Calculations on the etch step *Ir + *O → IrO(g) (the Ir is an adatom, and takes O from the terrace) on Ir(111) with a terrace O coverage of 1.0 nm⁻² (1.02 nm² slab cell) with RPBE//r2SCAN+rVV10 (remark: not checked against measurements; its electronic state is in doubt) yield a reaction energy (to the adsorbed products, before desorption) of -0.16 eV and a reaction energy (to the adsorbed product in its lowest form found) of -1.50 eV.